First-principles data

amorphous indium gallium oxide with an atomic In:Ga ratio of 2:1, O atom (bonded to 2 In and 1 Ga; 3.89 Å from the defect) at interstitial H (charge -1; as H on metal; nearest metals Ga at 1.7 Å, In at 2.2 Å, In at 2.8 Å, Ga at 2.9 Å and Ga at 3.1 Å) | LAK on r2SCAN geometries (remark: such values missed their lab check; a learned potential made the glass; the structure isn't a minimum in HSE06; usually not the lowest form at this charge) | ¹⁷O quadrupole coupling constant (C_Q): 5.26 MHz
alpha-quartz O₂Si, Hf_Si-Hf_Si, charge -1, spin 1/2, about C1 symmetry, nucleus: Si with 4 O at 1.58 to 1.63 Å, 5.15 Å from the atom with the most spin | r2SCAN on HSE06 geometries | net spin within the atom's Voronoi cell: 0.005 electrons
step H₂O* → OH* + H* on hfac-precovered Ru(0001) (1.3 hfac/nm²), 1.59 nm² cell, hfac: hexafluoroacetylacetonate | rev-vdW-DF2 (remark: not checked against measurements) | reaction energy relative to isolated adsorbed species, without coadsorbate interactions: -0.07 eV
initially bare ZrN(100), after replacing 4.8 N per nm² by O, 0.84 nm² cell | r2SCAN+rVV10 | N_broken (back bonds, per cell): 0
interstitial H in amorphous In-Ga-Zn oxide (In:Ga:Zn = 5:1:6), 162-atom sample no. 3, Fermi level at the conduction band minimum, against ½H2 | HSE06 (relaxed in HSE06) (remark: a learned potential made the glass; the activation energy is too high, to judge by measurements) | formation plus migration energy for long-range diffusion, from the lowest-energy site, charge state +1: -0.14 eV
a-InGaZnO₄ (cooling rate 3 K/ps), O atom (bonded to 1 In and 3 Zn at 1.85 to 2.13 Å), quenched sample no. 6, free of defects | LAK on r2SCAN geometries (remark: such values missed their lab check; a learned potential made the glass; the sign means little, as η is near 1) | ¹⁷O quadrupole coupling constant (C_Q): 2.60 MHz
amorphous 4:2:3 indium-gallium-zinc oxide, hydroxyl's O at interstitial H (charge +1) | LAK with a full core hole on r2SCAN geometries (remark: such values missed their lab check; a learned potential made the glass; some sites aren't minima in HSE06; some sites include a lasting rearrangement of the glass) | center of gravity of the O K-edge absorption from 528 to 548 eV (mean of 24 sites, 1 eV broadening, energy scale calibrated to the measured ZnO peak): 539.34 eV | lowest of 24 site-resolved oxygen K-edge absorption centroids (taken from 528 to 548 eV, spectra broadened by 1 eV and calibrated to the experimental ZnO peak): 538.92 eV | highest O K-edge XAS centroid among 24 sites (528–548 eV window, 1 eV broadening, aligned to the experimental peak of ZnO): 539.74 eV | 1-standard-deviation spread in the center of gravity of the O K-edge absorption spectrum over 24 sites: 0.21 eV | center of gravity of the O K-edge absorption between 528 and 548 eV, averaged over the 6 sites with 2 In and 1 Zn nearest neighbors (1 eV broadening, calibrated against the experimental ZnO peak): 539.46 eV
Ni₂Si (Pnma, #62), Niᵢ | r2SCAN + transition-state theory with r2SCAN vibrations (remark: this method missed its lab check on diffusion in compounds) | log10(D_defect,c / cm² s⁻¹) at 300 °C: -4.4
amorphous gallium zinc oxide with an atomic Ga:Zn ratio of 1:1, O atom (bonded to 2 Ga and 2 Zn at 1.90 to 2.00 Å), quenched sample no. 4, free of defects | r2SCAN with semicore states (remark: such values missed their lab check; a learned potential made the glass) | ¹⁷O quadrupole coupling constant (C_Q): 1.64 MHz
CHCCHC adsorbed on RuAl(110) exposing both Al and Ru atoms | RPBE//rev-vdW-DF2 (remark: the same calculation in rev-vdW-DF2 missed its lab check) | ΔEf [CH₄(g)/H₂(g) reference]: 5.88 eV
GeO2 on Ge(001), interstitial H (charge -1; 0.1 Å into the amorphous GeO2 from the interface; nearest its centre are H at 0.0 Å, Ge at 1.5 Å and O at 2.2 Å) in a stack | PBEsol on HSE06 geometries (remark: atoms' shifts narrowly missed their lab check; one small model of the interface; includes a wider rearrangement of the stack; atoms move off their sites) | defect-induced initial-state O 1s core-level shift for one atom 3.2 Å from the defect center: -0.13 eV | defect-induced initial-state Ge 2p binding-energy shift for one atom 3.3 Å from the defect center (lower-valued of 2 site types at that distance): -0.54 eV | defect-induced chemical shift of the germanium 2p binding energy (initial state, one atom, higher-valued of 2 environments at 3.3 Å from the defect centre): -0.14 eV | defect-induced initial-state O 1s binding-energy shift for one atom 3.8 Å from the defect center (lower-valued of 2 site types at that distance): -0.79 eV | mean initial-state O 1s core-electron binding energy shift (ΔCEBE) induced by the defect on 2 atoms lying 3.8 Å from its centre, the higher in value of 2 classes at that radius: -0.56 eV | defect-induced initial-state Ge 2p core-level shift for one atom 3.8 Å from the defect center: -0.43 eV
amorphous Si₂N₂O (NH₂: 1.7 nm⁻², OH: 3.4 nm⁻², NH: 3.4 nm⁻²), Br atom (bonded to Hf; one of 4 alike) of intact adsorbed HfBr4, at a coverage of 0.85/nm² | r2SCAN ΔSCF on r2SCAN+rVV10 geometries (remark: its lab check passed, but had no case like this; one small patch, and a learned potential made the glass; the surface is metastable, as it has a lower form) | binding energy Eb of the bromine 3d5/2 level with respect to the vacuum level of the surface without adsorbates (calibrated to one measured line): 73.88 eV
GaAs (F-43m), Cr on Ga's site at the Ga core of the perfect 60° dislocation, Burgers vector 1/2⟨110⟩, line along ⟨110⟩, glide plane (111), core structure: glide set, with a 5/7 ring and a single period, one defect per 16.0 Å of line | dielectric-dependent r2SCAN hybrid on r2SCAN geometries (remark: the same calculation in r2SCAN missed its lab check in Si; includes the potential of a charged line, which depends on the cell) | Eb to the dislocation (q = -1, Eb > 0 attractive): 0.87 eV
monoclinic CoGe (C2/m) | PBEsol (remark: not checked against measurements) | areal ballistic conductance for transport normal to the (111) plane: 0.810 ×10¹⁵ S/m² | orientation-averaged ballistic conductance per unit area: 0.642 ×10¹⁵ S/m²
luzonite Ga₀.₇₅Al₀.₂₅As (P-43m, #215), P_Ga, ordered phase of the alloy | DD-RSH-CAM | trap level Et − Ev (+/2+): 0.77 eV | trap depth Ec − Et (+/2+): 1.12 eV | trap level Et − Ev (0/+): 1.10 eV | trap depth Ec − Et (0/+): 0.79 eV | trap level Et − Ev (-/0): 1.64 eV | trap depth Ec − Et (-/0): 0.26 eV
wurtzite BeO (P63mc), vacancy of Be next to interstitial H, charge -1, Cs symmetry, local vibrational mode: the highest of 3, mainly a stretch of O-H | r²SCAN | harmonic wavenumber: 3231 cm-1 | harmonic LVM frequency ω after D-for-H substitution at the defect: 2353 cm-1 | harmonic vibrational frequency with ¹⁸O substituted for ¹⁶O at an O site 1.00 Å from the defect H atom: 3221 cm-1